We ran r²SCAN on CsKCa2Sb2 (No. 99) and found that its conduction-band effective mass is 0.64 m_e.

We ran AM05 on the (100) surface of InAl4P5 (No. 82) (film thickness 13.1 Å) and found that its ionisation energy is 5.0 eV.

When ZrBrCl (No. 11) is calculated with rVV10 (remark: doubtful: the gap is so narrow that the bands may be inverted), the conduction-band effective mass is 0.59 m_e.

When a neutral Sn-on-Se antisite defect in K2SnSeTe (No. 2) (30 atoms per supercell) is calculated with PBEsol, the calculated energy separation between the highest filled and lowest empty states is 0.370 eV.

When a Cd substitutional on Sr in Sr2CuO3 (distrontium copper trioxide) (No. 71) (1 of 10 replaced) is calculated with HSE06 (remark: doubtful: it includes the strain energy of another functional's geometry), the substitution energy is 4.1 eV.

When Ti2PdN (R-3m) is calculated with PBEsol, the C13 is 119.6 GPa, the C33 is 390.1 GPa, the C44 is 62.17 GPa, the ν (Hill average) is 0.314, the longitudinal wave velocity of the polycrystalline aggregate is 6.642 km/s and the shear sound speed (polycrystalline) is 3.462 km/s.

We ran r²SCAN on Cd5SSe3Te (No. 160) and found that its orientationally averaged effective hole mass (harmonic average) is 0.280 m_e.

When C substituting for As (site 1 of 4) in Ga7AlAs8 (Cmm2) (1 in 16) is calculated with HSE06, the calculated widest DOS gap near the Fermi level EF is 1.469 eV and the calculated energy separation between the highest filled and lowest empty states is 0.000 eV.

When the (100) surface of In5P2As3 (No. 5) (film thickness 4.7 Å) is calculated with PBEsol, the EA is 4.4 eV.

When Bi3SbS2Se2Te2 (No. 6) is calculated with r²SCAN+D3(BJ), the conduction-band effective mass is 0.17 m_e.

When Cs4MgAs2 (No. 166) is calculated with PBEsol, the cell volume per atom is 47 Å³/atom.

We ran AM05+SOC on a neutral Ge-on-Sn antisite defect in SnGe5Si2 (No. 6) (32-atom host supercell, chemical potentials taken from the elemental phases) (remark: doubtful: it includes the strain energy of another functional's geometry) and found that its formation energy is -0.4 eV.

When the (101) surface of W5RuIr4 (No. 123) (film thickness 10.9 Å) is calculated with optB88-vdW, the electronic DOS in a window of about ±0.2 eV centered on the Fermi energy is 0.804 states/eV per atom.

When an In substitutional on Sn in SnGe4 (No. 88) (1 of 6 replaced) is calculated with HSE06, the electronic DOS in a window of about ±0.4 eV centered on the Fermi energy is 0.141 states/eV per atom.

We ran PBEsol on WPt2Ni (No. 139) and found that its incompressibility is 307 GPa.

When a Zn substitutional on Ni in L12 trinickel silicide (1 of 24 replaced) is calculated with PBEsol, the electronic DOS in a window of about ±0.4 eV centered on the Fermi energy is 0.474 states/eV per atom.

We ran OFR2 on TaPt2Pd (No. 59) and found that its electronic DOS in a window of about ±0.4 eV centered on the Fermi energy is 0.468 states/eV per atom.

When a neutral missing In atom (site 1 of 3) in PtIn6 (No. 123) (28 atoms per supercell) is calculated with r²SCAN, the avg. 1NN radial relaxation around the defect (+ outward, − inward) is -0.080 angstrom and the largest displacement of a host atom is 0.186 angstrom.

We ran PBEsol on PtAu2Zn (I-4m2) and found that its cell parameter a is 3.995 angstrom and its lattice parameter c is 7.838 angstrom.

When a neutral Ir-on-Co antisite defect in Ir2Rh9Co (No. 123) (48-atom host supercell, chemical potentials taken from the elemental phases) is calculated with r²SCAN (remark: not the ground state), the formation energy is -0.1 eV.

We ran PET-OMAD-S (machine-learned potential) on In substituting for Ti in a sheet of TiPtSe4 (1 in 6) and found that its substitution energy is 2.9 eV.

We ran r²SCAN on the (001) surface of CsI4 (No. 14) (film thickness 10.2 Å) and found that its avg. NN distance rNN is 3.090 angstrom, its extent of the slab's atomic coordinates along the surface normal is 9.050 angstrom and its shortest interatomic distance d_min is 2.812 angstrom.

When a neutral Li interstitial defect in Sn4Ge3 (No. 1) (28-atom host supercell, Ge-rich regime) is calculated with r²SCAN, the formation energy is -0.3 eV.

When TaW2Mo (P4mm) is calculated with EAM (force field), the softest optical mode frequency at q = 0 (negative if unstable) is 117.4 1/cm.

We ran PET-MAD-S 1.6 (machine-learned potential) on SrAu2SnSeS3 (P1) and found that its polycrystalline shear modulus in the Voigt-Reuss-Hill approximation is 8.77 GPa, its E_VRH is 23.56 GPa, its ω_max(Γ) of the simulation cell is 339.3 1/cm, its ν (Hill average) is 0.344, its longitudinal wave velocity of the polycrystalline aggregate is 2.470 km/s and its shear sound speed (polycrystalline) is 1.206 km/s.

When Sc substituting for Ca in BaCaLa2Rh (P2/m) (1 in 6) is calculated with PBEsol, the substitution energy is 0.2 eV.

We ran PBEsol on PtCo3Rh2Al6 (No. 38) and found that its electronic DOS in a window of about ±0.4 eV centered on the Fermi energy is 0.472 states/eV per atom, its largest single-site spin moment (m_max) is 0.546 μ_B and its E_mix (ref. PtCo5Al6 and PtRh5Al6, both Cmmm) is 16.93 meV/atom.

When a Ge substitutional on Bi (site 2 of 2) in Y3BiO6 (No. 148) (1 of 4 replaced) is calculated with HSE06, the cell parameter a is 9.548 angstrom, the lattice parameter c is 11.46 angstrom, the ⟨dNN⟩ (dopant site, 6-fold coordination) is 2.142 angstrom and the relative change in volume per atom is -2.407 %.

When In substituting for Pd in PdCuZn2 (P4/mmm) (1 in 8) is calculated with PET-OMAD-S (machine-learned potential), the substitution energy is 1.8 eV.

We ran LDA on Ag12In2Sn (I4/m) (remark: doubtful: it includes the strain energy of another functional's geometry) and found that its E_mix (ref. Ag4In and Ag4Sn, both I4/m) is -1.645 meV/atom.

We ran PBEsol on Ag5Cu4 (No. 69) and found that its θD from the mean sound velocity is 260.8 K.

When a neutral missing Hf atom in MnHfF6 (No. 225) (32 atoms per supercell) is calculated with r²SCAN+rVV10, the total magnetization of the cell is 16 μ_B and the largest single-site spin moment (m_max) is 4.205 μ_B.